{"compound": "Sr₂PbSnO₆(010) surface", "space_group": "#14", "system": "5.9 Å thin film", "method": "r2SCAN+rVV10", "ionisation energy [eV]": 5.54}
{"compound": "thiodithiazyl dichloride", "space_group": "#4", "system": "free-standing 2D crystal, 2 layers thick", "method": "TASK", "remark": "doubtful", "ionisation energy [eV]": 6.25}
{"compound": "Ca₂MgPAs(110) surface", "space_group": "#36", "system": "12.2 Å thin film", "method": "r2SCAN+rVV10", "ionisation energy [eV]": 3.24}
{"compound": "ordered Ga₀.₄Al₀.₆P(112̄0) surface", "space_group": "#160", "system": "7.7 Å thin film", "method": "HSE06", "ionisation energy [eV]": 6.09}
{"compound": "Al₂V₂O₇(001) surface", "space_group": "#15", "system": "9.7 Å thin film", "method": "HISS", "ionisation energy [eV]": 8.45}
{"compound": "SrCa₈Bi₆(0001) surface", "space_group": "#148", "system": "14.5 Å thin film", "method": "HSE06", "ionisation energy [eV]": 3.57}
{"compound": "MgGeO3", "space_group": "P21/m", "system": "sheet, 1 layer", "method": "HSE06+D3", "ionisation energy [eV]": 9.16}
{"compound": "K2LiGaAs2", "space_group": "Cmce", "system": "(110) surface, 4.8 Å film", "method": "HISS", "ionisation energy [eV]": 3.44}
{"compound": "Hf₂Sn₃S₉Se", "space_group": "#8", "system": "free-standing 2D crystal, 1L nanosheet", "method": "rev-vdW-DF2", "ionisation energy [eV]": 6.43}
{"compound": "Ga₃PAs₂(010) surface", "space_group": "#9", "system": "17.8 Å thin film", "method": "PBEsol+D3(BJ)", "ionisation energy [eV]": 5.02}
{"compound": "ordered MoS₁.₂Se₀.₈", "space_group": "#8", "system": "free-standing 2D crystal, 2 layers thick", "method": "optB88-vdW", "ionisation energy [eV]": 5.52}
{"compound": "2H-aluminum phosphide(112̄0) surface", "system": "15.4 Å thin film", "method": "r2SCAN", "ionisation energy [eV]": 5.94}
{"compound": "Ge₃SeTe₂(112̄0) surface", "space_group": "#156", "system": "4.1 Å thin film", "method": "LDA", "ionisation energy [eV]": 5.10}
{"compound": "Ga5P3As2", "space_group": "Cm", "system": "(010) surface, 5.9 Å film", "method": "PBEsol", "ionisation energy [eV]": 5.23}
{"compound": "MnNiS₄", "system": "phosphorus on the sulfur site (next to 1 Mn and 2 Ni) in a sheet, 1-in-24 replacement", "method": "HISS", "remark": "doubtful", "ionisation energy [eV]": 6.17}
{"compound": "Rb₂YScS₄(112̄0) surface", "space_group": "#164", "system": "5.9 Å thin film", "method": "LDA", "ionisation energy [eV]": 4.20}
{"compound": "GeSb₂Se₂Te₂(101̄1) surface", "space_group": "#166", "system": "10.6 Å thin film", "method": "r2SCAN", "ionisation energy [eV]": 4.60}
{"compound": "Cd₂HgTe₃(010) surface", "space_group": "#9", "system": "6.9 Å thin film", "method": "PBEsol", "ionisation energy [eV]": 5.17}
{"compound": "SiN₂(001) surface", "space_group": "#205", "system": "6.7 Å thin film", "method": "HSE06", "ionisation energy [eV]": 6.62}
{"compound": "RbCdInCl₆(112̄0) surface", "space_group": "#149", "system": "13.3 Å thin film", "method": "N12", "ionisation energy [eV]": 7.18}
{"compound": "calcium titanate(101̄1) surface", "space_group": "#148", "system": "17.4 Å thin film", "method": "r2SCAN+rVV10", "ionisation energy [eV]": 5.18}
{"compound": "Sr3CaS4", "space_group": "P4/mmm", "system": "(110) surface, 5.9 Å film", "method": "AM05", "ionisation energy [eV]": 4.15}
{"compound": "HfZrVS₆", "space_group": "#8", "system": "free-standing 2D crystal, 2 layers thick", "method": "HSE06+D3(BJ)", "remark": "doubtful", "ionisation energy [eV]": 6.65}
{"compound": "ordered Cd₀.₄Zn₀.₆S₀.₂Se₀.₈(100) surface", "space_group": "#5", "system": "18.2 Å thin film", "method": "PBEsol", "ionisation energy [eV]": 5.51}
{"compound": "Ca₂H₃Br(112̄0) surface", "space_group": "#164", "system": "11.6 Å thin film", "method": "HISS", "ionisation energy [eV]": 4.13}
{"compound": "Sr4BiTe2Br", "space_group": "I4/mmm", "system": "(100) surface, 6.6 Å film", "method": "HSE06", "ionisation energy [eV]": 4.17}
{"compound": "BaCdBiF", "system": "(100)-oriented film, thickness t ≈ 9 Å (ordered-cell indices), P substitution at the outermost Bi sites", "method": "HISS", "ionisation energy [eV]": 2.70}
{"compound": "In2GeS", "space_group": "I-42d", "system": "(110) surface, 8.5 Å film", "method": "PBEsol", "ionisation energy [eV]": 4.81}
{"compound": "ordered Ba₀.₅Sr₀.₅Te(112̄0) surface", "space_group": "#160", "system": "11.7 Å thin film", "method": "LDA", "ionisation energy [eV]": 4.33}
{"compound": "Rb₂PdN₂O₄Cl₂(001) surface", "space_group": "#64", "system": "11.6 Å thin film", "method": "r2SCAN+SOC", "ionisation energy [eV]": 6.24}
{"compound": "Cu₂HgGeS₂Te₂(110) surface", "space_group": "#42", "system": "14.5 Å thin film", "method": "LDA", "remark": "doubtful: the cells may differ in a second way, such as a distortion that only some of them made, so their differences needn't come from the stated change", "ionisation energy [eV]": 5.25}
{"compound": "Ga₂NP", "system": "(110)-oriented film, thickness t ≈ 9 Å (ordered-cell indices), As substitution at the outermost P sites", "method": "r2SCAN-L", "ionisation energy [eV]": 5.37}